DFT results

HSE06-D3(BJ)//r2SCAN+rVV10 run on Si(111) with one H bonded to every outermost Si atom, etch step (*Si)GeBr3 → *SiBr + GeBr2(g) (GeBr2 leaving), periodic surface cell, 1.15 nm² in area (remark: r2SCAN+rVV10 missed its lab check on barriers) finished: ΔE‡ = 1.16 eV, reverse barrier from the adsorbed products = 0.69 eV
DFT-HSE06 run on zinc- and zirconium-codoped wurtzite GaN, with 12.5% and 12.5% of cation sites occupied, respectively, fully relaxed, single Ga₃₆Zn₆Zr₆N₄₈ SQS (remark: not checked against measurements) finished: electromechanical coupling factor kt² = 6.5 %
RPBE//rev-vdW-DF2 run on the reaction CCHCCHC* → CHCCHC* + C* on Rh(111) finished: activation energy from the adsorbed reactant = 1.21 eV
PBEsol ΔSCF on r2SCAN+rVV10 geometries run on bare (111) surface of cubic bixbyite In₂O₃, C atom (in C2H5S; bonded to 2 H, C and S) of reacted EtSH (split into C2H5S (on In) and H (on O)), at a coverage of 0.56/nm² (remark: its lab check passed, but had no case like this; other products may be lower) finished: C 1s XPS peak position on a binding-energy scale zeroed at the adsorbate-free surface's vacuum level and calibrated with one measured line = 290.51 eV
RPBE on r2SCAN geometries run on MoC (space group P6̄m2), dissolved Ru, chemical potentials bounded by the elemental phases or spontaneous vacancy formation, competing compounds not considered (remark: the same calculation in r2SCAN missed its lab check; may not be converged with the cell's size; this route is in doubt) finished: activation energy for C-vacancy-mediated diffusion at equilibrium under Mo-rich conditions, referenced to the most stable site = 8.40 eV, equilibrium activation energy Q for diffusion via C vacancies in the C-rich limit, measured from its lowest-energy site = 9.51 eV
DFT-HSE06 run on wurtzite GaN with Ca on 4.17% of the cation sites and Zr on 4.17% of the cation sites, stress-free, one quasi-random Ga44Ca2Zr2N48 cell (remark: not checked against measurements) finished: electromechanical coupling factor kt² = 2.9 %
ωB97M-V/SMD//B3LYP-D4 run on second transition state in the aqueous cleavage of the Si-Si bond of Si(OSiH3)3-SiH3 (a cluster model of silicon under its native oxide) by water, 3 further explicit waters, in pure water, associative path; at this point: H transfer finished: Si–Si(leaving group) Wiberg bond index = 0.87, net atomic charge of the silicon centre from intrinsic atomic orbitals = 1.51 e, leaving Si atom charge (IAO) = 0.28 e
r2SCAN+rVV10//rev-vdW-DF2 run on the reaction SiH3OH* → SiH2OH* + H* on Ru/Si-terminated CsCl-type RuSi(110) (remark: not checked against measurements) finished: reaction energy relative to isolated adsorbed species, without coadsorbate interactions = 0.07 eV
BEEF-vdW on rev-vdW-DF2 geometries run on hydroxylated α-Al2O3(0001), with 15.3 bridging OH per nm², ordered monolayer of the aminosilane C6H17NSi (O-H* + R-SiMe2(NMe2) → O-SiMe2R* + HNMe2, R = ethyl), 2.04 molecules per nm², 2 per cell (remark: not checked against measurements) finished: SAM formation energy per molecule vs the unfunctionalized surface and gas-phase precursor (negative if exothermic) = -0.34 eV
rev-vdW-DF2 run on ligand dissociation on Al/Ni-terminated NiAl(110) (*Ni(cyclo[CCHCHCHCH])(CH₂CHCH₂) → *Ni(CH₂CHCH₂) + *cyclo[CCHCHCHCH]) (remark: this method puts whole depositions too far uphill) finished: reaction energy relative to isolated adsorbed species, without coadsorbate interactions = 0.32 eV
B2GP-PLYP-D3(BJ)//ωB97X-D3(BJ) run on gas-phase FeO(OH) fragmenting into Fe(OH) and atomic oxygen (remark: not checked against measurements; a ground state's spin is unsure) finished: bond dissociation energy at 0 K = 4.45 eV
DFT-r2SCAN run on Ta at the Σ9 (221)[1-10] symmetric tilt grain boundary in fcc Cu, substituting on the most compressed Cu site, one solute atom per 0.77 nm² (remark: this method missed its lab check) finished: energy change on moving the solute from a substitutional site in bulk Cu to the segregation site = -0.06 eV
DFT-HSE06 run on interstitial O near the interface of amorphous Al2O3 on amorphous InGa3Zn2O8, 1.6 Å into the amorphous InGa3Zn2O8 from interface 2, bonded to 1 O at charge +2, bonded to 2 Ga + 1 Zn at charge -2 (remark: one site in one model; a metastable level; includes a wider rearrangement of the stack; this method missed its lab check) finished: trap energy E_T − E_V for the -1/-2 transition, with respect to the a-InGa₃Zn₂O₈ valence band = 1.26 eV, trap level (-1/-2) below E_C of a-InGa₃Zn₂O₈ = 1.60 eV, trap energy E_T − E_V for the -1/-2 transition, with respect to the a-Al₂O₃ valence band = 0.87 eV, trap level (-1/-2) below E_C of a-Al₂O₃ = 4.57 eV
r2SCAN+rVV10 on rescaled rev-vdW-DF2 geometries run on N in place of one W atom 3.1 Å below the W(100) surface, N relaxes off the site (remark: the same calculation in rev-vdW-DF2 missed its lab check on pure metals) finished: N-on-W defect formation energy E_f (chemical potentials: gas-phase NH₃ − 3/2 H₂ for N, elemental solid for W) = 3.22 eV, segregation energy relative to the equivalent site 4.6 Å below the surface (negative if this site is favored) = -0.06 eV
HSE06 ΔSCF on r2SCAN+rVV10 geometries run on gaseous chlorine (Cl2), Cl atom (bonded to Cl; one of 2 alike), isolated gas-phase molecule finished: Cl 2p3/2 ionization potential (IP, relative to vacuum, aligned to one experimental line) = 207.90 eV, ΔBE(Cl 2p3/2) vs. Cl bonded to H in HCl(g) = 0.51 eV
DFT-HSE06 run on Zr on W's site beside an adatom of H in free-standing monolayer 2H-WS2 (remark: the same atoms are lower as another defect; such sites, shapes and spins missed their lab check) finished: separation between the Zr atom and its closest neighbour, S, for q = 0 = 2.50 Å, Bader net charge on zirconium in charge state 0 = 1.88 e, separation between the H atom and its closest neighbour, S, for q = 0 = 1.35 Å, height of the H atom above the outermost atomic plane (q = 0) = 1.25 Å, Bader net charge on hydrogen in charge state 0 = 0.08 e, μ_spin, net, at charge -1 = 0.0 μB
RPBE ΔSCF on r2SCAN+rVV10 geometries run on bare cubic TaN(100), distorted, surface Ta atom (bonded to 5 N, and to N of the adsorbate; 0.5 Å below the adsorbate-free surface's top heavy atom) beside intact adsorbed pyridine, coverage 0.65 per nm² (remark: its lab check passed, but had no case like this; the thin slab distorts; the surface is metastable, as it has a lower form; the slab is probably too thin, so it may be 0.4 eV off; its calibration, in a metal, may not carry over) finished: E_B(Ta 4f7/2) (E_F = 0, calibrated to one experimental line) = 23.86 eV
a collision-limit estimate on CCSD(T)//PBE0-D3(BJ) run on the gas-phase reaction ZnCl(OH) → Zn(OH) + Cl (remark: not checked against measurements) finished: log10 of the upper limit to the high-pressure-limit rate constant (s⁻¹) at 200 °C = -31.9, log10 of the upper limit to the high-pressure-limit rate constant (s⁻¹) at 300 °C = -23.4, log10 of the upper limit to the high-pressure-limit rate constant (s⁻¹) at 400 °C = -17.5
DFT-r2SCAN run on polar orthorhombic (Pca21) ZrO2 with Ba on 9.38% of the cation sites and compensating vacancies on 4.69% of the O sites, stress-free, one quasi-random Zr29Ba3O61 cell, uniform polarization reversal with oxygen crossing the cation planes, through Pbcm (remark: not checked against measurements; the polar phase is strongly distorted; includes an atom's hop to another site) finished: energy barrier to polarisation reversal, ΔE_b = 98.8 meV per formula unit, energy offset of the reversed-polarization state from the starting state, without dopant migration = -19.8 meV per formula unit, spontaneous polarization P_s (half the switched charge along c) = 67.6 μC cm⁻²
ωB97X-D3(BJ) run on gaseous Pd(OH)⁺, triplet, cation of: hydroxopalladium finished: Pd–O separation = 1.882 Å
DFT-r2SCAN run on polar orthorhombic (space group No. 29) ZrO₂ co-substituted with Al (3.12% of cation sites) and Y (3.12% of cation sites) plus compensating O-site vacancies (1.56% of O sites), fully relaxed, one Zr₃₀AlYO₆₃ SQS, lowest unconstrained polarization switching pathway found for 32 f.u. (remark: not checked against measurements) finished: energy barrier to polarisation reversal, ΔE_b = 14.8 meV per formula unit
RPBE at r2SCAN's lattice run on α-quartz SiO₂, pair made of a Zr dopant on a Si site and a F dopant on an O site (ZrSi–FO), defect charge +1, C1 point symmetry finished: length of the defect's F-Si bond = 1.597 Å
optB88-vdW//rev-vdW-DF2 run on *RuF₄ → *RuF₃ + *F over Ru(0001) (remark: this method puts whole depositions too far uphill) finished: reaction energy relative to isolated adsorbed species, without coadsorbate interactions = -0.41 eV
DFT-r2SCAN run on corundum-type Ga₂O₃, As dopant on a Ga site (AsGa), q = +2 finished: off-center displacement of As = 0.14 Å